Simulation summary

* Al2 Sr1 (11$\bar{2}$0) surface (P6/mmm), 9.3 Å film: PBEsol average nearest-neighbor distance 2.886 Å, slab thickness between the outermost nuclei 7.359 Å, smallest interatomic separation 2.619 Å
* Y2Ga2Se (R-3m): SevenNet-0 (machine-learned potential) bulk modulus 66 GPa
* Ga3 Mg2 Ni1 (010) surface (Cmcm), 8.5 Å film: HSE12 (remark: doubtful) electronic density of states near the Fermi level (within about 0.2 eV) 0.283 states/eV per atom
* La1 Pd4 Sn6 (001) surface (I$\bar{4}$2m), 5.0 Å film: HSE06 calculated energy band gap 0.0 eV